detailed balance with unit sticking on optB88-vdW//rev-vdW-DF2 predicts that Mo(CH2CHCH2)Cp(CO)2 adsorbed on Mo(111) (remark: the same calculation in rev-vdW-DF2 missed its lab check on binding energies; some starts fell apart, so it may be short-lived) has a log10 k_des(200 °C) in s⁻¹ of -19.5, a log10 k_des(300 °C) in s⁻¹ of -12.5 and a log10 k_des(400 °C) in s⁻¹ of -7.7.
r2SCAN ΔSCF on r2SCAN+rVV10 geometries gives a C atom (bonded to 3 C) of intact adsorbed benzaldehyde on non-crystalline Al₂O₃ carrying 7.2 OH per nm² of surface (adsorbed at an areal density of 0.90/nm²) (remark: not checked against measurements; one small patch, and a learned potential made the glass; the surface is metastable, as it has a lower form; less sure, as electrons probably drifted into a level that the hole pulls down) a core-level C 1s binding-energy shift (relative to C bonded to 3 C in gaseous benzaldehyde) of 0.13 eV and a final-state (screening) part of the C 1s shift (relative to C bonded to 3 C in gaseous benzaldehyde) of -0.85 eV.
RPBE//r2SCAN+rVV10 gives the etch step (*Si)2(*SiF)SnF + HF(g) → (*Si)2SnF2 + *SiHF (HF breaking the Sn-Si dimer bond; Sn in place of the reacting Si atom) on fluorine-passivated Si(100)-2×1 surface with one fluorine atom on each dimer atom (computational cell spanning 1.18 nm² in the surface plane) (remark: not checked against measurements) an energy of adsorption before reaction (negative = favourable) of 0.02 eV and a reaction energy ΔEr (product relative to isolated reactants) of -0.01 eV.
scalar-relativistic Hartree-Fock gives an isolated pair of neutral P and Ag atoms (lowest electronic state found, relative to the separate atoms) (remark: not checked against measurements) a pair interaction energy at an interatomic distance of 0.25 Å of 7628.6 eV, a pair interaction energy at an interatomic distance of 0.3 Å of 5064.0 eV, a pair interaction energy at an interatomic distance of 0.35 Å of 3525.8 eV, a pair interaction energy at an interatomic distance of 0.4 Å of 2473.4 eV, a pair interaction energy at an interatomic distance of 0.45 Å of 1771.5 eV and a pair interaction energy at an interatomic distance of 0.5 Å of 1302.8 eV.